First-principles data

When BaYCu2Sn2 in P-3m1 is calculated with PET-MAD-S 1.6 (machine-learned potential), the volume is 25.5 Å³ per atom. We ran r2SCAN+D3(BJ) on C4H4N6S2 in C2/c (remark: doubtful: two programs disagree under rVV10) and found that its mean electron effective mass is 6.59 electron masses. When ScMnGa in P4/nmm is calculated with PBEsol+DMFT, the largest lasting moment of a d shell in the paramagnet is 2.453 μB and the largest instantaneous moment of a d shell is 2.944 μB. We ran DFT (PBEsol) on Ni3Tl2SeS in R3m (at the lattice parameters of Pd3Tl2SeS) and found that its density of states within about 0.2 eV of the Fermi level is 0.879 states/eV per atom, its shear modulus (Hill average) is 8.18 GPa, its Young's modulus (Hill average) is 21.94 GPa, its elastic constant C11 is 33.82 GPa, its elastic constant C12 is 24.60 GPa and its elastic constant C13 is 13.44 GPa.